Computed values

crystal	case	theory	remark	result
bare Co(0001)	reaction CoCp2 → C10H9Co* + H* (by C-H scission; CoCp2 = bis(cyclopentadienyl)cobalt) at a full inhibitor layer of acetic acid (bound by AcOH → C2H3O2* + ½ H2; 6.8 per nm²), less one molecule per cell,, 1.47 nm² cell	optB88-vdW//r2SCAN+rVV10	not checked against measurements; its electronic state is in doubt; the inhibitors move aside, over an unknown barrier	energy barrier with respect to the adsorbed state 1.30 eV
NH-terminated TiN(111) (a full NH monolayer on the sites of the next N layer)	reaction Mo(CO)6 → Mo(CO)5* + CO, 0.93 nm² cell	RPBE//r2SCAN+rVV10	r2SCAN+rVV10 missed its lab check on barriers; a lower path may exist	energy barrier with respect to the adsorbed state 1.49 eV; transition-state energy referenced to the reactants at infinite separation 1.71 eV
a-SiO2 with an OH site density of 4.1 sites/nm²	reaction C6H6O3P* + H* → C6H6 + HO3P* at a full inhibitor layer of phenylphosphonic acid (bound by PhPO3H2 + OH* → PC6H6O3* + H2O; 3.4 per nm²), 1.45 nm² cell	ωB97M-V//r2SCAN+rVV10	r2SCAN+rVV10 missed its lab check on layers' densities and losses; one patch of a glass that a learned potential made; other bonds change too; the slab has a lower form	activation energy 3.47 eV; largest barrier from any local minimum along the path 3.49 eV; ΔE_rxn (adsorbed products) 0.21 eV; ΔEr (gaseous product desorbed) 0.75 eV; reaction energy for desorption of the gaseous product 0.53 eV
bare W(110) surface	reaction C6H6N* + H2 → aniline + H* at a full inhibitor layer of aniline (bound by aniline → C6H6N* + ½ H2; 2.7 per nm²), 1.48 nm² cell	optB88-vdW//r2SCAN+rVV10	r2SCAN+rVV10 missed its lab check on layers' densities and losses	energy barrier with respect to the adsorbed state 0.89 eV; transition-state energy referenced to the reactants at infinite separation 0.79 eV; largest barrier from any local minimum along the path 1.91 eV; reaction energy from the separated reactants to the adsorbed products -0.20 eV; ΔE, separated reactants → separated products 1.74 eV; reaction energy for desorption of the gaseous product 1.94 eV
bare a-HfO2	reaction C4H9S* → C4H8 + S* + H* at a full inhibitor layer of butanethiol (bound by BuSH → C4H9S* + H*; 0.8 per nm²), 1.19 nm² cell	r2SCAN+rVV10	this method missed its lab check on layers' densities and losses; one patch of a glass that a learned potential made	activation energy 2.44 eV; ΔE_rxn (adsorbed products) 0.74 eV; ΔEr (gaseous product desorbed) 1.32 eV; reaction energy for desorption of the gaseous product 0.58 eV
bare Mo(110) surface	reaction Hf(MeCp)2Me2 → Hf(MeCp)Me2* + MeCp* (Hf(MeCp)2Me2 = dimethylbis(methylcyclopentadienyl)hafnium), 1.12 nm² cell	RPBE//r2SCAN+rVV10	r2SCAN+rVV10 missed its lab check on barriers; a higher saddle may lie on the way; crowded by its periodic images; the adsorbed molecule has a nearly broken bond; the saddle covers only part of the step; the saddle may be that of another motion	energy barrier with respect to the adsorbed state 0.29 eV
bare Ru(0001)	reaction Ni(dmap)2 → C10H23N2NiO2* + H* (by C-H scission; Ni(dmap)2 = bis(1-dimethylamino-2-propoxo)nickel), 1.57 nm² cell	r2SCAN+rVV10	this method missed its lab check on barriers; the adsorbed molecule has a nearly broken bond	energy barrier with respect to the adsorbed state 0.50 eV
bare cubic TaN(100), distorted	reaction Ru(EtCp)(dmpd) → C14H19Ru* + H* (by C-H scission, with the H going to the surface's N; Ru(EtCp)(dmpd) = (2,4-dimethylpentadienyl)(ethylcyclopentadienyl)ruthenium), 1.54 nm² cell	RPBE//r2SCAN+rVV10	r2SCAN+rVV10 missed its lab check on barriers; a higher saddle may lie on the way; a structure isn't fully relaxed; crowded by its periodic images; its electronic state is in doubt; the adsorbed molecule has a nearly broken bond; the ideal slab's distortion is peculiar to this cell	energy barrier with respect to the adsorbed state 1.12 eV
Si0.5Ge0.5(100) surface in which each Si–Ge dimer has OH on Si and H on Ge, with the OH alternating between the two sides of the row	reaction Mo(CO)6 → Mo(CO)5* + CO, 1.22 nm² cell	HSE06-D3(BJ)//r2SCAN+rVV10	r2SCAN+rVV10 missed its lab check on barriers; one random arrangement of the alloy	energy barrier with respect to the adsorbed state 1.31 eV; transition-state energy referenced to the reactants at infinite separation 0.62 eV
Si(100)-(2×1) with two H per dimer, one on each dimer atom	reaction Si-H* + Mo(NtBu)2(NMe2)2 → Si-Mo(NtBu)2(NMe2)* + HNMe2 (Mo(NtBu)2(NMe2)2 = bis(tert-butylimido)bis(dimethylamido)molybdenum), 2.36 nm² cell	r2SCAN+rVV10	this method missed its lab check on barriers; a higher saddle may lie on the way	energy barrier with respect to the adsorbed state 0.55 eV; transition-state energy referenced to the reactants at infinite separation -0.13 eV
Ge(100)-(2×1) with two H per dimer, one on each dimer atom	reaction Ge-H* + MoCl5 → Ge-MoCl4* + HCl, 1.28 nm² cell	HSE06-D3(BJ)//r2SCAN+rVV10	r2SCAN+rVV10 missed its lab check on barriers; an electron probably moves on adsorption; its electronic state is in doubt	energy barrier with respect to the adsorbed state 0.46 eV
β-Si3N4(0001) (surface coverage per nm²: 6.0 Cl, 6.0 NH)	reaction Cl* + RuO4 → RuO4Cl* (bound by one of its O in the place of that Cl), 1.50 nm² cell	HSE06-D3(BJ)//r2SCAN+rVV10	r2SCAN+rVV10 missed its lab check on barriers; a lower path may exist	energy barrier with respect to the adsorbed state 1.97 eV; transition-state energy referenced to the reactants at infinite separation 1.64 eV
hydroxylated monoclinic ZrO2(-111), with 4.5 bridging OH per nm²	reaction Ru(acac)2(CO)2 → Ru(acac)(CO)2* + acac* (Ru(acac)2(CO)2 = bis(acetylacetonato)dicarbonylruthenium), 1.33 nm² cell	rev-vdW-DF2//r2SCAN+rVV10	r2SCAN+rVV10 missed its lab check on barriers; a higher saddle may lie on the way; crowded by its periodic images; includes a rearrangement of the surface; the adsorbed molecule has a nearly broken bond	energy barrier with respect to the adsorbed state 1.35 eV
amorphous MoO3 with 4.1 OH/nm² (model of the native oxide on Mo)	reaction Mo(MeCp)(CO)2(NO) → Mo(CO)2(NO)* + MeCp* (Mo(MeCp)(CO)2(NO) = dicarbonyl(methylcyclopentadienyl)(nitrosyl)molybdenum), 1.46 nm² cell	optB88-vdW//r2SCAN+rVV10	r2SCAN+rVV10 missed its lab check on barriers; a lower path may exist; a structure isn't fully relaxed; one patch of a glass that a learned potential made; the saddle may be that of another motion	energy barrier with respect to the adsorbed state 2.22 eV; transition-state energy referenced to the reactants at infinite separation 0.94 eV
Cu2O(100) with 5.6 bridging OH per nm² (a model of copper's native oxide), carrying the product of O-H* + CoCp2 → O-Co(C5H5)* + CpH	reaction Co(C5H5)* + H2 → CoH(C5H5)* + H* (with that H on an atom that held the fragment), 1.43 nm² cell	optB88-vdW//r2SCAN+rVV10	not checked against measurements; a bond of the adsorbed molecule is much longer than in the gas; a spin crossing wasn't calculated; the precursor's own reaction is doubtful	energy barrier with respect to the adsorbed state 0.72 eV
amorphous WO3 with 4.1 OH per nm² (a model of tungsten's native oxide), carrying the product of O-H* + Ru(C6H6)(chd) → O-Ru(C6H6)(chd·H)*	reaction Ru(C6H6)(chd·H)* + H2 → Ru(chd·H)(H2)* + C6H6 (with the co-reactant's H-H bond parted), 1.46 nm² cell	rev-vdW-DF2//r2SCAN+rVV10	not checked against measurements; a higher saddle may lie on the way; a lower path may exist; an unconfirmed saddle; one patch of a glass that a learned potential made	energy barrier with respect to the adsorbed state 0.42 eV; transition-state energy referenced to the reactants at infinite separation 0.33 eV
bare Pt(111) surface	reaction MoO2(acac)2 → MoO(acac)2* + O* (MoO2(acac)2 = bis(acetylacetonato)dioxomolybdenum), 1.67 nm² cell	r2SCAN+rVV10	this method missed its lab check on barriers; a higher saddle may lie on the way; an unconfirmed saddle; its electronic state is in doubt	energy barrier with respect to the adsorbed state 1.22 eV; transition-state energy referenced to the reactants at infinite separation -1.41 eV
bare Cu(100) surface	reaction C4H9S* → C4H9* + S* at a full inhibitor layer of butanethiol (bound by BuSH → C4H9S* + ½ H2; 5.9 per nm²), 1.01 nm² cell	r2SCAN+rVV10	this method missed its lab check on layers' densities and losses	activation energy 0.79 eV
disordered RuO2 layer on Ru(0001), with 3.8 OH per nm² (a model of ruthenium's native oxide), carrying the product of O-H* + RuO4 → O-RuO3(OH)*	reaction RuO3(OH)* + H2 → RuHO2(OH)2*, 1.57 nm² cell	RPBE//r2SCAN+rVV10	not checked against measurements; its electronic state is in doubt; one patch of a glass that a learned potential made; the reference surface relaxed to a lower form; the surface rearranged as it relaxed	energy barrier with respect to the adsorbed state 0.79 eV; transition-state energy referenced to the reactants at infinite separation 1.18 eV; reaction energy from the separated reactants to the adsorbed products -0.18 eV